Simulation summary

N8 Ti3 Y5 (R-3m, No. 166) | N12 | calculated band gap 0.00 eV
Hf3 Se7 Sn2 Te3 (P3m1, No. 156) | LDA | density of states within about 0.4 eV of the Fermi level 0.222 states/eV per atom